Calculated properties

compound	symmetry	case	theory	remark	result
H adatom on clean Ni(111)	-	adsorbate surface density 1.20 × 10¹⁸ m⁻²	vdW-DF2	the same calculation in r2SCAN+rVV10 missed its lab check	E_ads (negative for stable adsorption) -2.70 eV; Ead referenced to 0.5 H₂ -0.25 eV
SiH(SiH₃)₂-SiH₃ + OH⁻ + N(CH₃)₄⁺ (aqueous Si–Si cleavage, Si cluster model)	-	associative route in 1 M pre-associated etchant with 3 extra explicit solvent waters	ωB97M-V/SMD//B3LYP-D4	this method missed its lab check	electronic energy change from the isolated reactants to the product complex -115.5 kJ/mol
methylated a-SiO₂ (SiOCH model) with 2.8 Si-CH₃ and 1.4 OH per nm²	-	reaction [C4H12NSi]* + Ru(cymene)(chd) → [C4H12NSi]Ru(cymene)* + chd (Ru(cymene)(chd) = (1,3-cyclohexadiene)(p-cymene)ruthenium) at a full inhibitor layer of bis(dimethylamino)dimethylsilane (bound by SiMe2(NMe2)2 + H* → SiC4H12N* + C2H7N; 0.7 per nm²), surface cell area 1.45 nm²	rev-vdW-DF2//r²SCAN+rVV10	not checked against measurements; from a constrained structure, not a true saddle; one patch of a glass that a learned potential made; the products lie above the transition state; the slab may have a lower form; the top may be a constrained point on the way into the layer	ΔE‡ relative to the separated reactants 1.55 eV
wurtzite AlN	P63mc	V on Al's site, charge +2, no free-carrier scattering, 1e20 defects/cm³, averaged over directions	PBEsol (partly with r²SCAN force constants) + T-matrix and Boltzmann transport	the same calculation in r2SCAN missed its lab check on dopants that give free carriers; the defect's scattering is probably a little low	lattice thermal conductivity at 300 K with defect scattering from force-constant changes only 228 W/m·K
non-polar orthorhombic (Pbcn) HfO2 with Y on 6.25% of the cation sites, Ti on 3.12% of the cation sites and compensating vacancies on 1.56% of the O sites	-	stress-free, one quasi-random Hf29Y2TiO63 cell	r2SCAN	not checked against measurements	calculated VBM–CBM gap (counting any defect levels) 3.8 eV
amorphous Al2O3 with 7.2 OH per nm²	-	tricarbonyl(trimethylenemethane)ruthenium adsorbed on a full inhibitor layer of butylphosphonic acid (bound by BuPO3H2 + OH* → PC4H10O3* + H2O; 5.4 per nm²), 1.11 nm² cell	r²SCAN+rVV10	not checked against measurements; one patch of a glass that a learned potential made; the reference layer relaxed to a lower form; the slab has a lower form	adsorption energy for molecular (undissociated) adsorption, negative if favourable -0.57 eV
Al(CH3)2F adsorbed on Mo(321)	-	-	rev-vdW-DF2	this method missed its lab check	adsorption energy (negative values indicate binding) -2.39 eV; formation energy w.r.t. Al(s) + CH₄(g) + HF(g) + H₂(g) -2.48 eV
low-density a-InGaZnO₄ (ρ = 5.53 g/cm³)	-	O atom (bonded to 2 Ga and 1 Zn; 3.30 Å from the defect) at interstitial H (charge -1; as a hydroxyl; nearest metals Ga at 2.6 Å, Ga at 2.7 Å, Zn at 2.8 Å, In at 2.9 Å and In at 3.0 Å)	HSE06 on r²SCAN geometries	such values missed their lab check; a learned potential made the glass; metals trap two of the electrons, and in HSE06 such forms are almost never as stable as charge +1; includes a lasting rearrangement of the glass	¹⁷O quadrupolar coupling constant C_Q 5.49 MHz
the gas-phase dissociative ionization e⁻ + SnCl3(OSiMe3) → SnCl2(OSiMe3)⁺ (rearranged) + Cl + 2 e⁻	-	-	ωB97M-V//ωB97X-D3(BJ)	not checked against measurements	thermochemical onset at 0 K 10.33 eV
Cu	Fm-3m	free-standing 1.45 nm thick (111) film, 7 atomic layers	r2SCAN	-	electronic density of states at the Fermi energy, N(EF) 0.310 states/(eV atom)
bare Si(001)-2×1 surface	-	reaction H2O(g) → OH* + H* (dissociative adsorption) at the two atoms of one dimer (bare Si and bare Si), 2.36 nm² supercell	rev-vdW-DF2//r²SCAN+rVV10	not checked against measurements	ΔE_ads before reaction (negative if bound) -0.79 eV; E(product) − E(separated reactants) -2.41 eV
gas-phase reaction Mo2O2Cl6 → 2 MoOCl3	-	-	ωB97M-V//PBE0-D3(BJ)	not checked against measurements; a ground state's spin is unsure	dissociation enthalpy ΔH_diss at 298 K 112.3 kJ/mol
the aqueous cleavage of the Si-N bond of Si(OSi(OH)3)(OH)2-NHSiH3 (a cluster model of nitride with silica on it) by F⁻	-	3 further explicit waters, etchant at 1 mol/L, associative path	ωB97M-V/C-PCM//B3LYP-D4	this method missed its lab check; the change with temperature is unreliable; ωB97M-V's Si-N barriers are far below those from measured etch rates	log10 of the per-bond transition state theory rate in s⁻¹ at 80 °C in 1 M etchant 3.3
free-standing 2H-MoS₂ monolayer with Ag at the Mo site	-	-	HSE06	such values missed their lab check	(−1/−2) level relative to the valence band maximum 2.51 eV; (−1/−2) level's depth below the conduction band minimum -0.29 eV; ε(-1/-2) vs. vacuum -3.86 eV
cubic AlAs	F-43m	vacancy on the As sublattice at the (110) antiphase domain boundary, after in-plane rigid-body translation from the ideal configuration, in the +1 charge state	HSE06 on r²SCAN geometries	not checked against measurements; the reference site may not be converged	segregation energy at the site closest to the fault plane (negative = bound) -1.295 eV
non-crystalline In–Ga–Zn oxide with [In]:[Ga]:[Zn] = 4:2:3	-	Ga atom (neighbours O at 1.82, 1.84 and 1.86 Å; nearest metal Zn at 2.81 Å; 1.65 Å from the defect) with the most spin in its sphere at an O vacancy (charge +1; the missing O was bonded to 1 In, 1 Ga and 1 Zn; nearest metals Ga at 1.7 Å, In at 2.0 Å, Zn at 2.3 Å, In at 3.2 Å and Zn at 3.4 Å)	r2SCAN	not checked against measurements; a learned potential made the glass; this method's Ga and In couplings were 30 to 70% too small in two measured radicals; the isotropic part lacks core polarization; this form is never the stable one in HSE06	isotropic hyperfine parameter for ⁶⁹Ga 1078 MHz; smallest-magnitude principal value of the ⁶⁹Ga hyperfine tensor 1016 MHz; principal value of A(⁶⁹Ga) with the second-largest magnitude 1019 MHz; largest-magnitude principal value of the ⁶⁹Ga hyperfine tensor 1200 MHz